| Formula | Symmetry | System | Functional | Remark | Result | observed |
|---|---|---|---|---|---|---|
| Pb2CdTeO6 | #225 | - | PBEsol | - | calculated band gap 1.55 eV | - |
| Ta4Pt3 | #191 | - | PET-OMat-S (machine-learned potential) | - | formation energy -0.51 eV per atom | - |
| Ag2HgGaF6 | C2/m | - | PBEsol | - | formation energy -1.60 eV per atom | - |
| indium | #63 | - | RPA@r²SCAN | - | energy relative to the I4/mmm structure 9.80 meV/atom | - |
| Fe2RuGa3 | #123 | - | r²SCAN | doubtful: it relaxed to a cell whose proportions differ from the given one's by over 8% | volume 13.0 Å³ per atom | - |
| In5N3Sb2 | #166 | - | rMS-RPBEl | - | density of states within about 0.2 eV of the Fermi level 0.290 states/eV per atom | - |
| Zr2InN | R3m | - | PBEsol | - | density of states within about 0.2 eV of the Fermi level 0.440 states/eV per atom; mean Fermi velocity 3.832 10⁵ m/s | - |
| Ra2SrHf2O7 | #139 | - | r²SCAN | doubtful: two programs disagree under PBEsol | lowest optical phonon at the zone centre (negative if imaginary) 32.04 cm⁻¹ | - |
| ordered In0.5Al0.5N | #166 | at a pressure of 10 GPa | DD-PBE0 | - | calculated smallest direct gap 3.748 eV | In0.5Al0.5N (alloy, wurtzite, P63mc): optical gap = 2.56 eV (film, sputtered on sapphire, degenerate n-type 10^20-10^21 cm-3, Burstein-Moss shifted) |
| Mo4Pt | #166 | - | PBEsol | - | elastic constant C33 482.1 GPa; elastic constant C44 96.23 GPa; Poisson's ratio (Hill average) 0.336; longitudinal speed of sound in a polycrystal 5.715 km/s; transverse speed of sound in a polycrystal 2.842 km/s; elastic Debye temperature 382.3 K | - |
| Ca2MgO3 | P-3m1 | - | PBEsol | - | elastic constant C13 66.63 GPa; elastic constant C33 252.1 GPa; elastic constant C44 85.61 GPa; Poisson's ratio (Hill average) 0.234; longitudinal speed of sound in a polycrystal 8.181 km/s; transverse speed of sound in a polycrystal 4.818 km/s | - |
| ordered Mg0.5Zn0.5SnP1.5Sb0.5 | #1 | - | SG4 | - | formation energy -0.13 eV per atom | - |
| SrPd4Ag | #216 | - | PBEsol | without LO-TO splitting | highest zone-center phonon frequency 271 cm⁻¹ | - |
| OsGaAl | #107 | - | r²SCAN | - | formation energy -0.45 eV per atom | - |
| Sr4Zr3PbO12 | #229 | - | BEEF-vdW | - | calculated band gap 2.32 eV | - |
| MgTiIrGa | F-43m | - | HSE03 | - | calculated smallest direct gap 1.591 eV | - |
| InGaTeS5 | P1 | - | TM | - | volume 25.6 Å³ per atom | - |
| GaMoO4F | P4/nmm | - | r²SCAN+D3(BJ)-ATM | - | mean electron effective mass 1.51 electron masses | - |
| CdZn6S7 | #160 | - | PBE0 | without LO-TO splitting | highest zone-center phonon frequency 348 cm⁻¹ | - |
| C6N6O3 | P63/m | - | rVV10 | without LO-TO splitting | highest zone-center phonon frequency 2168 cm⁻¹ | - |
| double perovskite strontium aluminum tantalate | - | - | PBEsol | - | Poisson's ratio (Hill average) 0.241; longitudinal speed of sound in a polycrystal 7.054 km/s; transverse speed of sound in a polycrystal 4.118 km/s; elastic Debye temperature 597.9 K | - |
| KNa2As | #225 | - | HSE12 | - | bulk modulus 23 GPa | - |
| FrBrCl | #12 | at a pressure of 4 GPa | HSE06 | - | calculated smallest direct gap 3.178 eV | - |
| LaMgGa2Al | I-4m2 | - | r²SCAN | - | density of states within about 0.2 eV of the Fermi level 0.457 states/eV per atom; Drude plasma energy (mean over directions) 3.729 eV; Drude plasma energy (in the basal plane) 3.396 eV; Drude plasma energy (along c) 4.318 eV; resistivity times mean free path, ρλ (mean over directions) 17.61 10⁻¹⁶ Ω m²; resistivity times mean free path, ρλ (in the basal plane) 22.50 10⁻¹⁶ Ω m² | - |
| Fe2Pt3Co | #12 | - | r²SCAN+rVV10 | - | density of states within about 0.2 eV of the Fermi level 0.401 states/eV per atom; spin polarisation near the Fermi level -36.80 %; largest spin moment on one atom 3.394 μB | - |
| Mg2AsSbO6 | R-3 | - | SevenNet-l3i5 (machine-learned potential) | - | bulk modulus 120 GPa | - |
| InGaAlPAs2 | #8 | - | r²SCAN | - | highest zone-centre vibration of the computed cell 416.1 cm⁻¹; energy of mixing from Ga2AlPAs2 and In2AlPAs2 in the Cm structure 2.663 meV/atom | - |
| Cu2HgSiSTe2Se | #8 | +3.6% shear, axes [001] and [010] | HISS | - | calculated band gap 1.33 eV | - |
| zinc-blende gallium(III) nitride | #216 | -2.4% (001) biaxial strain | PBEsol on HSE06 bands + spin-orbit coupling | - | electron mobility at 300 K (mean over directions) 2007 cm²/(V s); electron mobility at 300 K (in the strained plane, on average) 2017 cm²/(V s); electron mobility at 300 K (normal to the strained plane) 1987 cm²/(V s); hole mobility at 300 K (mean over directions) 148.7 cm²/(V s); hole mobility at 300 K (in the strained plane, on average) 160.8 cm²/(V s); hole mobility at 300 K (normal to the strained plane) 124.3 cm²/(V s) | GaN (zincblende, F-43m): hole mobility = 350 cm²/(V s) (300 K, p-type, acceptor concentration 1e13 cm-3); unstrained GaN (β, F-43m): electron mobility = 760 cm²/(V s) (300 K, Hall mobility, relatively pure samples) |
| Zr2CSn MAX phase | #194 | - | PBEsol | without LO-TO splitting | highest zone-center phonon frequency 571 cm⁻¹ | - |
| In3Al3NP5 | #156 | +1.5% axial strain along [1-100] at fixed cross-section | rMS-RPBEl | - | calculated band gap 0.00 eV | - |
| KAgTl2O2 | #8 | lattice parameters set to KNaTl2O2 values | PBEsol | - | lowest optical phonon at the zone centre (negative if imaginary) 41.71 cm⁻¹ | - |